Calculated properties

tetragonal CoNi3AgCd3 (space group P4mm) by PET-OMat-S (machine-learned potential) → heat of formation 0.20 eV per atom
Sr3Fe2VO8 (space group P1) by PBE+U → heat of formation -2.59 eV per atom
Fe2PtPd (space group I4/mmm) by SevenNet-0 (machine-learned potential) → heat of formation -0.17 eV per atom
trigonal HfMo2C2Si (space group P3m1) by MACE-MPA-0 (machine-learned potential) → heat of formation -0.27 eV per atom
orthorhombic Ta2VCN2 (space group Amm2) by DFT (PBE) → heat of formation -0.85 eV per atom
tetragonal Sn2SSe (space group P4/mmm) by DFT (PBEsol) → heat of formation -0.44 eV per atom
trigonal ZrSi5C3Ge3 (space group P3m1) by DFT (PBEsol) → heat of formation 0.10 eV per atom
monoclinic InGaAlP3 (space group Cm) by PBEsol+D3(BJ) (remark: doubtful: it includes the strain energy of another functional's geometry) → heat of formation -0.33 eV per atom
trigonal CdHgSe2 (space group P3m1) by r2SCAN+SOC (remark: doubtful: it includes the strain energy of another functional's geometry) → heat of formation -0.51 eV per atom
Mn5O8 (space group C2/m) by DFT (PBE) → heat of formation -1.80 eV per atom
Fe3CoB4 (space group Pm) by PET-OMat-S (machine-learned potential) → heat of formation -0.36 eV per atom
Ga5PAs3Sb (space group Cm) by LAK (remark: doubtful: it includes the strain energy of another functional's geometry) → heat of formation -0.42 eV per atom